Computed values

r²SCAN gives La2MgRh4Ge3 (lanthanum magnesium rhodium germanide) in P-4m2, No. 115 a 11 component of the elastic stiffness tensor in Voigt notation of 163 GPa, a 12 component of the elastic stiffness tensor in Voigt notation of 115 GPa, a 13 component of the elastic stiffness tensor in Voigt notation of 108 GPa, a 33 component of the elastic stiffness tensor in Voigt notation of 159 GPa, a 44 component of the elastic stiffness tensor in Voigt notation of 44.5 GPa and a 66 component of the elastic stiffness tensor in Voigt notation of 42.2 GPa. r²SCAN+U+rVV10 gives GeI6TlV in P312, No. 149 an average net Bader charge per Tl atom of 0.61 e, an average net Bader charge per Ge atom of 0.80 e, an average net Bader charge per V atom of 1.30 e and an average net Bader charge per I atom of -0.45 e. r²SCAN gives Sr4Pd5Zn3 intermetallic in P-6m2, No. 187 a calculated band gap of 0.00 eV. r²SCAN gives Hf3Cu6Ga5 intermetallic in Immm, No. 71 a nearest-neighbour bond length d(Cu–Ga) of 2.37 Å and a nearest-neighbour bond length d(Hf–Cu) of 2.82 Å. r²SCAN predicts that Sc5MgZr4 intermetallic in P4/mmm, No. 123 has a volume dependence of the magnetic moment, ∂ln m/∂ln V of 6.73 and a bulk modulus of elasticity of 64.1 GPa. HSE predicts that Tl2SbOF5 in I4mm has a calculated band gap of 4.24 eV. r²SCAN predicts that Mn4Fe2Ga3 in P-3m1 has a plasma energy ħω_p of 5.33 eV, an RMS Fermi velocity of 5.02 ×10⁵ m/s, a ρ_0 × λ of 11.1 ×10⁻¹⁶ Ω m², a min. plasma freq. of 4.75 eV, a ħω_p (max) of 5.59 eV and a best-axis ρλ of 9.74 ×10⁻¹⁶ Ω m². r²SCAN predicts that Nb2VMo8 intermetallic in P1, No. 1 has a ρ × λ (worst axis) of 10.0 ×10⁻¹⁶ Ω m². r²SCAN+rVV10 gives C9H9ClO in Fdd2 a C 2p orbital occupancy per atom of 2.8, a centroid of the occupied C 2p PDOS (E_VBM = 0) of -4.52 eV, a H 1s orbital occupancy per atom of 0.7, a centroid of the occupied H 1s PDOS (E_VBM = 0) of -5.11 eV, an O 2p orbital occupancy per atom of 4.6 and a centroid of the occupied O 2p PDOS (E_VBM = 0) of -3.01 eV. r²SCAN gives ScZr9Al2 intermetallic in P4/mmm, No. 123 an average net Bader charge per Sc atom of 1.18 e, an average net Bader charge per Zr atom of 0.15 e and an average net Bader charge per Al atom of -1.28 e. r²SCAN shifted to the HSE06 gap predicts that Ag2Bi2Cl2S3 in P-1, No. 2 has a calculated onset–gap separation (E_onset − E_gap) of 0.16 eV, an E_onset (direct absorption, α = 10/μm) of 3.35 eV, a direct absorption coefficient at 589 nm of 0.00 per μm and a photovoltaic efficiency limit of a 0.5 μm film from direct optical transitions of 7.4 %. r²SCAN+rVV10 gives BiInS2Te in P21/m, No. 11 a hole effective mass at 15° from [10−1] of 0.53 m₀, a hole effective mass at 6° from [101] of 0.70 m₀ and a hole effective mass along [010] of 1.2 m₀. HSE gives B4O12PuSc3 in C2, No. 5 a calculated minimum direct energy gap of 3.62 eV. r²SCAN+U+rVV10 shifted to the HSE06 gap predicts that Rb3MoO4 (rubidium molybdenum oxide) in Pmn21, No. 31 has a calculated onset–gap separation (E_onset − E_gap) of 0.40 eV, an E_onset (direct absorption, α = 10/μm) of 5.26 eV, a direct absorption coefficient at 589 nm of 1.1 per μm and a photovoltaic efficiency limit of a 0.5 μm film from direct optical transitions of 18.3 %. r²SCAN+rVV10 predicts that KNpTe2 (potassium neptunium telluride) in R-3m, No. 166 has a VB effective density of states at 300 K of 9.8e+18 cm⁻³, a ΔE to next VB (same spin) of 0.10 eV and a ΔE to VB top of opposite spin of 1.11 eV. HSE gives AsCs4Rb2Sb in P-6m2, No. 187 a calculated minimum direct energy gap of 0.81 eV, a bandgap calculated with spin–orbit coupling (SOC) of 0.53 eV and a calculated min. direct gap (incl. SOC) of 0.67 eV. r²SCAN+U+rVV10 gives CsYCoBr6 in C2 a mean atomic volume of 37.6 Å^3/atom. r²SCAN gives P2RhS3Y6 in C2/m, No. 12 an average imaginary part of the interband relative permittivity (800–2500 nm) of 19. r²SCAN gives PuCoAl in Amm2 a highest spin moment in any atom-centred sphere of 4.62 μ_B. r²SCAN+rVV10 gives SrPtBi3 intermetallic in Pmn21, No. 31 a reflectivity for light of wavelength 450 nm of 52 %, a reflectivity for light of wavelength 550 nm of 51 %, a reflectivity for light of wavelength 633 nm of 50 % and a reflectivity for light of wavelength 650 nm of 51 %. r²SCAN+rVV10 predicts that Tl5LaBr8 (thallium lanthanum bromide) in I-4, No. 82 has a mean atomic volume of 32.2 Å^3/atom. r²SCAN predicts that CCa2Ir2Si2 in C2/m, No. 12 has a DOS at the Fermi level of 0.50 per eV per atom. r²SCAN+rVV10 gives RbCrSnSe4 in Pm an energy above the convex hull of 0.0 meV atom⁻¹, an E_coh of 3.57 eV/atom, a ρ_calc of 4.70 g cm⁻³ and an E_form (SOC) of -0.871 eV/atom. r²SCAN predicts that L21 Au2InU has an ε_1 at 633 nm of -12 and an Im(ε) at 633 nm of 16.